Simulation summary

Within LDA, neutral interstitial As in In6GaAs6Sb (space group P1, triclinic) (28-atom cell, μi = μi(pure element)) (remark: doubtful: it includes the strain energy of another functional's geometry) is found to have a formation energy E_f of 2.13 eV.
Within GAM, a neutral C-on-N antisite (site 3 of 3) in Ti4V2C3N3 (space group P3m1, trigonal) (48-atom cell, μi = μi(pure element)) (remark: doubtful: it includes the strain energy of another functional's geometry) is found to have a formation energy E_f of 1.13 eV.